First-principles data

Crystal  System  Method  Remark  e31 [C/m²]  e32 [C/m²]  e15 [C/m²]  e24 [C/m²]
vacancy-compensated Na-doped Pca2₁ HfO2, Na on 6.25% of cation sites and vacancies on 4.69% of O sites  zero stress, single Hf30Na2O61 SQS, single domain, axis 1 ∥ long axis, axis 3 ∥ P (fluorite reference)  r²SCAN+rVV10  not checked against measurements  1.02  -1.00  0.26  0.83